Calculated properties

[AM05] MgCdY6Sn4 (P4/mmm) (remark: doubtful: it includes the strain energy of another functional's geometry): ΔHf = -0.54 eV/atom
[WC] MgHg3Se4 (C2/m) (remark: doubtful: it includes the strain energy of another functional's geometry): ΔHf = -0.47 eV/atom
[r²SCAN+D3(BJ)] C6H4BCl3N2Se (C2/m): ΔHf = -0.26 eV/atom
[HSE06 hybrid DFT] Pd4Ni4Pt (I4/mmm) (remark: doubtful: it includes the strain energy of another functional's geometry): ΔHf = -0.19 eV/atom
[WC] CoFeAs (F-43m): ΔHf = -0.01 eV/atom
[DFT (PBEsol)] BaCoSn3 (I4mm): ΔHf = -0.46 eV/atom
[AM05] SbTe (Fm-3m): ΔHf = 0.00 eV/atom
[BEEF-vdW] Ag2P2Se7 (C2/m) (remark: doubtful: it includes the strain energy of another functional's geometry): ΔHf = 0.17 eV/atom
[r2SCAN meta-GGA] NbAsP (P2/c): ΔHf = -0.68 eV/atom
[optPBE-vdW] Ta2NbS4 (Pm): ΔHf = -1.15 eV/atom
[PET-OMat-S (machine-learned potential)] ScCoTiSi2 (C2/m): ΔHf = -0.78 eV/atom
[RPA@r²SCAN] TiMoTaC3 (C2/m): ΔHf = -0.57 eV/atom